Q: What does DFT (PBEsol) give for C15 TaV2 (biaxial ε∥ = +3%, (001) plane)?
A: The (ρλ)_c is 9.071 10⁻¹⁶ Ω m², the elastic strain energy is 16.73 meV per atom and the mean in-plane stress σ∥ (positive = tensile) is 6.505 GPa.

Task: estimate the DFT (PBEsol) result for hexagonal TiZrN2 [P-6m2, no. 187].
Answer: (ρλ)_c 8.081 10⁻¹⁶ Ω m²